Calculated properties

YTcGeSi [No. 63] by DFT-r2SCAN (remark: the magnetic order is undecided) => largest atomic magnetic moment 0.28 μ_B, spontaneous magnetization 0.05 T, magnitude of the spin polarisation P at the Fermi energy 20 %, energy by which FM order is favored over the best competing order 0.0 meV per magnetic atom
Ca2AlSiI [No. 160] by r2SCAN+rVV10 => hyperbolic bandwidth 0.00 eV, C* 13, L* 67, CIE a* -6, color coordinate b* -12, solar-weighted absorptance of a planar surface 62 %